DFT results

H-terminated Si(100)-(2×1) (one H per dimer atom), band of the N-C stretch of CH2 bonded to C and N (mixed with the N-C stretch of CH3 bonded to N; the higher in wavenumber of 2 such; 3 modes per cell) at the reacting site after the step Si-H* + Hf(NEtMe)4 → Si-Hf(NEtMe)3* + HNEtMe, in-plane cell area of 1.2 nm²
functional: DFT (PBEsol)
remark: not checked against measurements; the product may have lower forms; rough, from few k-points
total in-plane IR intensity per cell (both components added): 68 km/mol

CH₃C(CH₂)NCHCHN(ads) on NiAl(100) with Al termination
functional: rev-vdW-DF2
remark: this method missed its lab check
ΔE_form with CH₄, NH₃ and H₂ gases as the energy reference: 3.15 eV

hexagonal tantalum mononitride (TaN) (P6̄m2), vacancy-assisted Hf migration, substituting for Ta, as a complex with a vacant Ta site
functional: r2SCAN meta-GGA
remark: not checked against measurements
solute–vacancy binding energy (positive = attractive): 0.33 eV

β-gallium(III) oxide (C2/m), Ca replacing Ga (Ca_{Ga}), at the 4i position with 6 O nearest neighbours at 2.00 Å on average
functional: HSE06 hybrid DFT
remark: the host's gap may be too narrow; not checked against measurements
trap level E_t − E_v (+1/-1): 0.89 eV
trap depth E_c − E_t (+1/-1): 3.31 eV

S occupying a lattice site of Si with additional H near the interface between a film of Si₃N₄ and its Si(001) substrate, depth in Si = 3.3 Å, relative to interface 1
functional: HSE06 hybrid DFT
remark: one site in one model; not checked against measurements
passivation energy relative to H₂ molecules (negative if exothermic) with the Fermi level at Si midgap: -0.09 eV

amorphous In-Ga oxide (In:Ga = 2:1), O atom (bonded to 4 In; 3.74 Å from the defect) at an O vacancy (charge +2; the missing O was bonded to 2 In and 1 Ga; nearest metals Ga at 1.9 Å, In at 2.5 Å, In at 2.8 Å, In at 3.2 Å and In at 3.6 Å)
functional: r2SCAN meta-GGA
remark: not checked against measurements; a learned potential made the glass; includes a lasting rearrangement of the glass; without the cell's charged background, about 0.2 eV higher per unit of positive charge; with the core hole its sign may differ
initial-state O 1s core-level binding energy shift relative to the O average in the defect-free film: -0.11 eV
change in the atom's initial-state O 1s binding energy on introducing the defect: -0.16 eV

free-standing Hf₀.₅Zr₀.₅O₂ slab (parent phase: polar orthorhombic Pca21, orientation: (101), cation layers: 8), polar axis: c, ordering: alternate Hf/Zr planes, surface substitution: O → 2 Cl, count on each face: 1 per 37 Å² cell
functional: one-shot HSE06 on r2SCAN+rVV10 orbitals and geometries
remark: not checked against measurements; it may have no barrier to the lower form; only metastable; the k-mesh can miss a band edge
depth of the bulk conduction band minimum below the vacuum level of the positive polar face: 2.76 eV
electron affinity (EA) based on the bulk conduction band edge, on the face with negative polarisation charge: 4.56 eV

second saddle point along the reaction path for Nb–O bond rupture by H₃PO₄ in water-solvated NbO(OH)₂-ONbO(OH)₂ (cluster model for Nb₂O₅), 3 further explicit waters, etchant at 1 mol/L, a path on which the metal first binds the new group; at this point: Nb-O breaks
functional: ωB97M-V/SMD//B3LYP-D4
net atomic charge of the niobium centre from intrinsic atomic orbitals: 1.87 e
IAO charge on the leaving O: -0.68 e